Computed values

Compound, Space group, System, Method, Remark, Lowest optical-branch frequency at the BZ center (negative for an imaginary mode) [cm⁻¹]
ZrSiTe, -, "sheet, ε = +3% along the shortest lattice translation, zero transverse strain", r2SCAN, -, 62.94
Na2TlPS4, I-42m, -, SevenNet-l3i5 (machine-learned potential), -, 27.56
In3BP4, Imm2, -, PET-MAD-S 1.6 (machine-learned potential), -, -91.46
C10Br22, P-1, -, r²SCAN+D3(BJ), "doubtful: the cells may differ in a second way, such as a distortion that only some of them made, so their differences needn't come from the stated change", 13.48
LaOs2Zn2C, P4/mmm, -, HSE12, -, 101.7
Ru2Co3PtAl6, P4/mmm, -, PBEsol, -, 65.26
Cs2SnF4I2, I4/mmm, -, PET-MAD-S 1.6+D3(BJ) (machine-learned potential), -, -57.16
Ba2CoNaN, P4/mmm, -, PBEsol, -, 24.35